Computed values

Q: What does DFT (r2SCAN) give for substitutional lead on the cadmium site in zinc-blende CdTe (F-43m) (in the q = +2 charge state) (remark: such values missed their lab check, which had only other elements)?
A: The initial-state Te 3d binding-energy shift from the perfect crystal (mean over 4 atoms 2.9 Å from the defect's centre) is 1.14 eV and the initial-state Cd 3d binding-energy shift from the perfect crystal (mean over 11 atoms 4.7 Å from the defect's centre) is 0.56 eV.